Calculations on the reaction PH2(tBu) → PH2* + tBu* (opening one of the surface's Si-O bonds; PH2(tBu) = (tert-butyl)phosphine) on SiO₂ (amorphous, dried, strained exposed Si, 1.4 free OH/nm²) (lateral cell area: 1.45 nm²) with rev-vdW-DF2//r2SCAN+rVV10 (remark: not checked against measurements; one patch of a glass that a learned potential made; the slab has a lower form) yield an energy of the adsorbed products relative to the separated reactants, with surface annealing of -0.72 eV.
With HISS + one-dimensional multiphonon theory with HSE06 coupling, we obtain for the oxygen interstitial (Oᵢ) in wurtzite gallium mononitride (net spin moment: 1 μB for charge -1, 0 μB for charge -2, metastable defect configuration for charge -2) (remark: one charge is never the lowest (negative U); depends on where the coupling is taken; such values missed their lab check badly, and real capture can be far faster) a direct MPE electron capture cross section at room temperature (initial charge -1) of 1.3e-18 cm².
Calculations on the aqueous cleavage of the Si-H bond of Si(NH2)3-H (a cluster model of hydrogen-rich nitride or polysilazane) by OH⁻ (explicit solvation by 3 further H2O, 1 mol dm⁻³ etchant, by an associative mechanism) with PBE0-D3(BJ)/SMD//B3LYP-D4 (remark: this method missed its lab check) yield a ΔG‡ at 25 °C (maximum rise in G from the reactants or any prior minimum) of 62.5 kJ/mol and a log₁₀(k_TST/s⁻¹) per bond (25 °C, [etchant] = 1 M) of 1.8.
With DFT (LDA), we obtain for Ruddlesden-Popper-type Ba₃Hf₂O₇ ((001) film at +2% biaxial strain, space group Cmcm, the ideal Ruddlesden-Popper cell's axes a ≤ b, single domain at 0 K and fixed strain) (remark: not checked against measurements; functionals give different space groups) a ΔD/(ε_0 ΔE) normal to the film between E = ±1 MV/cm of 19.8, a change in out-of-plane polarization from 0 to 1 MV/cm of 1.67 μC cm⁻² and a volumetric energy storage density (ESD) at 1 MV/cm applied across the film thickness of 0.83 J/cm³.
Calculations on a Si dangling bond (backed by three C) near the interface of Al2O3 on 4H-SiC(0001) (0.9 Å into the 4H-SiC from interface 1, the Si face, (0001), of 4H-SiC against Al2O3) with TASK (remark: one site in one model; the same calculation in HSE06 failed its lab check) yield an effective correlation energy U_eff at charge state 0 of 0.99 eV.
With RPBE//rev-vdW-DF2, we obtain for the reaction IrCp(CO)2(g) + 2 H2O(g) → Ir(s) + 3/4 CpH(g) + 3/4 CO2(g) + 5/2 CO(g) + 9/4 H2(g) (remark: this method missed its lab check, putting depositions too far uphill) an electronic reaction energy ΔE_r of 2.49 eV, a Gibbs free energy of reaction at 200 °C and 1 bar partial pressure of each gas of -0.07 eV, a Gibbs free energy of reaction at 300 °C and 1 bar partial pressure of each gas of -0.49 eV and a Gibbs free energy of reaction at 400 °C and 1 bar partial pressure of each gas of -0.92 eV.
With DFT (r2SCAN), we obtain for a Ga atom (bonded to 4 O; 3.68 Å from the defect) at an O vacancy holding one H (charge +1; as H on metal; the missing O was bonded to 1 Ga and 3 Zn; nearest metals Ga at 1.8 Å, Zn at 2.1 Å, Zn at 2.3 Å, Zn at 2.8 Å and Zn at 2.9 Å) in melt-quenched amorphous InGaZnO₄ (quench rate 270 K/ps) (remark: such values missed their lab check; a learned potential made the glass) a ⁷¹Ga quadrupole coupling constant (C_Q) of -13.8 MHz and an asymmetry η_Q of the quadrupole coupling tensor of 0.86.
Calculations on O₃(ads) on bare cubic-phase TaN(100), distorted (not dissociated, surface concentration 0.65E14 cm-2) with r2SCAN+rVV10 (remark: the thin slab distorts; the surface is metastable, as it has a lower form; at best metastable, as a reacted form is lower in r2SCAN+rVV10) yield a min. d(O–Ta), adsorbate O to surface Ta of 1.94 Å and a largest Δr(O–O) upon adsorption of 0.196 Å.
Calculations on the reaction Si-C + H2S → Si-SH + H-C of one molecule with one Si-C bond in a-SiCN:H with 39 at.% H (modeled as Si₃₆N₂₂C₂₈H₅₄) (attack at the Si of one SiN2C2 unit, 1.84 Å bond taken as typical, leaving C attached to 2 H and 2 Si at 106°, 113° and 114° to this bond) with r2SCAN+rVV10 (remark: this method missed its lab check on reaction energies; the glass is a bond-switching model) yield a Δ_rE relative to the infinitely separated molecule and glass, negative if exoergic of 0.72 eV.
With DFT-PBEsol, we obtain for perovskite-type SrTiO₃ with 2 In on the Ti sublattice and 1 vacancy on the O sublattice per 8 formula units (lowest in energy of the arrangements tried, cell shape and volume relaxed, space group P1) (remark: not checked against measurements) a calculated E_gap of 2.1 eV.
With rev-vdW-DF2, we obtain for the reaction Al(CH3CH(CH2)CH3)2(N(CH3)2)* → Al(CH3CH(CH2)CH3)(N(CH3)2)* + CH3CH(CH2)CH3* on Al-terminated γ-TiAl(110) (remark: this method missed its lab check) an E_TS − E_IS, with the adsorbed reactant as initial state of 0.07 eV and a transition-state energy relative to the gas-phase reactant of -1.80 eV.
With r2SCAN+rVV10, we obtain for polar orthorhombic (Pca21) ZrO2 with Ce on 6.25% of the cation sites ((111) film at -1% biaxial strain, one quasi-random Zr30Ce2O64 cell, uniform polarization reversal through the tetragonal structure) (remark: not checked against measurements) a ΔE_sw (switching barrier) of 35.4 meV per formula unit, an energy of the switched state relative to the initial state, with the dopant sites unchanged of 5.1 meV per formula unit, a P_s along c (ΔP/2) of 53.1 μC cm⁻² and an out-of-plane component of the spontaneous polarization (P_s) of 31.3 μC cm⁻².
With ωB97M-V/SMD//B3LYP-D4, we obtain for the cleavage of the Si–O bond by aqueous HF₂⁻ in the SiF₃-OSi(OSiH₃)₃ cluster model of SiO₂ (explicit solvation by 3 further H2O, 1 mol dm⁻³ etchant, by an associative mechanism) (remark: this method missed its lab check; in ωB97M-V/SMD it lies below a neighboring minimum, so is no barrier from that side) a ΔG(TS3, H transfer) vs. separated reactants at 25 °C of -48.4 kJ/mol.
Calculations on a Pbcn Hf₀.₅Zr₀.₅O₂ (101) slab in vacuum (12 cation layers) (indexing cell: 4.9 × 5.7 × 5.2 Å, cation order: alternating Hf/Zr planes, adsorbates: none) with r2SCAN+rVV10 (remark: not checked against measurements) yield an interlayer spacing between cation layers 1 and 2 (numbered from the surface with the higher vacuum level) of 0.868 Å, an interlayer spacing between cation layers 2 and 3 (numbered from the surface with the higher vacuum level) of 2.199 Å, an interlayer spacing between cation layers 3 and 4 (numbered from the surface with the higher vacuum level) of 1.692 Å, an interlayer spacing between cation layers 4 and 5 (numbered from the surface with the higher vacuum level) of 1.862 Å, an interlayer spacing between cation layers 5 and 6 (numbered from the surface with the higher vacuum level) of 1.735 Å and an interlayer spacing between cation layers 6 and 7 (numbered from the surface with the higher vacuum level) of 1.844 Å.
With r2SCAN+rVV10, we obtain for w-Al₀.₆₇Sc₀.₃₃N:Lu with Lu at 12.5% of cation sites (zero stress, single Al₂₆Sc₁₆Lu₆N₄₈ SQS, monodomain state) (remark: this method missed its lab check) a piezoelectric strain coefficient d33 of 39.7 pm/V, a piezoelectric strain coefficient d31 of -14.3 pm/V, a piezoelectric strain coefficient d15 of -1.9 pm/V and a thin-film piezoelectric coefficient d33,f along c, substrate-clamped of 17.33 pm/V.
With DFT (r2SCAN), we obtain for the C-doped (101̄2)[12̄10] symmetric tilt grain boundary in hcp Ru (interstitial, 1.46 solute atoms/nm²) a smallest distance between an carbon atom and any ruthenium atom of 1.99 Å, a Bader partial charge on the C solute of -0.86 e and a solute-induced expansion normal to the boundary (relative to the clean boundary) of 0.07 Å.
With r2SCAN+rVV10, we obtain for one Ca atom on a freestanding ML h-BN membrane with a double-vacancy (DV) defect (transition state for permeation through the layer) an atom-to-midplane distance of the sheet of 0.00 Å, a Ca Bader charge of 1.43 e, a Hirshfeld moment on Ca of 0.00 Bohr magnetons, a total spin magnetic moment of 0 Bohr magnetons, a shortest Ca–N distance d_min of 2.06 Å and a shortest Ca–B distance d_min of 2.41 Å.
With r2SCAN + T-matrix and Boltzmann transport, we obtain for Sb on Be's site in wurtzite BeO (space group P63mc) (charge +1, no free-carrier scattering, 1e20 defects/cm³, averaged over directions) (remark: this method missed its lab check on dopants that give free carriers) a phonon thermal conductivity at room temperature with the defect's mass mismatch but unchanged force constants of 183 W/m·K.
Calculations on a nitrogen atom occupying an oxygen lattice site (NO) in monoclinic gallium sesquioxide (charge 0, spin 1/2, on the O site with 3 Ga at a mean 1.87 Å, about Cs symmetry, nucleus: Ga with 4 O at 1.83 to 1.86 Å, 3.39 Å from the atom with the most spin, mean of 2 alike) with PBEsol on HSE06 geometries (remark: the isotropic part lacks core polarization) yield a Fermi contact term for ⁶⁹Ga of -9.16 MHz and an anisotropic part (A∥ − a_iso)/2 of the ⁶⁹Ga hyperfine interaction of 0.46 MHz.
Calculations on rock salt Ga0.75Sc0.25N with Y on 16.7% of the cation sites (stress-free, one quasi-random Ga28Sc12Y8N48 cell) with r2SCAN+rVV10 yield an average effective coordination number of Ga of 5.1, an average first-shell bond length of Ga of 2.111 Å, an average effective coordination number of Sc of 5.8, an average first-shell bond length of Sc of 2.224 Å, an average effective coordination number of Y of 5.8 and an average first-shell bond length of Y of 2.323 Å.
With r2SCAN on HSE06 geometries, we obtain for a nitrogen atom occupying an oxygen lattice site (NO) in bixbyite diindium trioxide (charge 0, spin 1/2, about C1 symmetry, nucleus: O with 4 In at 2.11 to 2.27 Å, 2.88 Å from the atom with the most spin) (remark: the sign means little, as η is near 1) a ¹⁷O C_Q of -2.21 MHz.
With PBEsol on r2SCAN+rVV10 geometries, we obtain for a shorted FeCAP made of (001)-oriented Pca21 Hf₀.₅Zr₀.₅O₂ and (111)-oriented, titanium-terminated TiN electrodes (8 cation layers, ordered alloy, rock-salt TiN strained to match the film, abrupt interfaces, single domain, polarization referenced to cubic fluorite) (remark: the same calculation in HSE06 missed its lab check; the film became distorted at an interface) an electron barrier Φ_e at the interface with negative bound polarization charge of 0.70 eV, an E_C − E_F at the interface that the polarisation points towards of 0.44 eV, a Φ_p (P pointing away from the interface) of 3.31 eV and an E_F − E_V at the interface that the polarisation points towards of 3.57 eV.
With DFT-PBEsol, we obtain for Sb6 cluster adsorbed on the bare TiN(111) surface with Ti termination (most stable flat-lying geometry) (remark: the slab's magnetism may be an artefact) a minimum intra-cluster Sb-Sb bond length of 3.17 Å, a shortest adsorbate–Ti(surface) distance of 2.77 Å, a net Bader charge of the cluster of -3.83 e, a cluster net spin magnetic moment from Hirshfeld analysis of 0.0 Bohr magnetons and a cluster–support adhesion energy, E_adh (gas-phase cluster fixed in the adsorbed geometry as reference, positive for binding) of 23.19 eV.
Calculations on the reaction Zr* + 4 F* + Ga(NMe2)3(g) → Zr vacancy + ZrF3(NMe2)(g) + GaF(NMe2)2(g) at a top Zr atom (originally bonded to already come out onto the surface, 6.4 Å from its site, and has 6 F) on m-ZrO₂(1̄11) fluorinated to 18.0 F per nm² (for a reconstructed variant of the surface, lateral cell area 1.33 nm²) with rev-vdW-DF2//r2SCAN+rVV10 (remark: r2SCAN+rVV10 missed its lab check on which materials etch; the surface has many rebuilt forms, and lower ones may exist; the surface is metastable, as it has a lower form) yield an overall reaction energy per removed atom of 2.40 eV.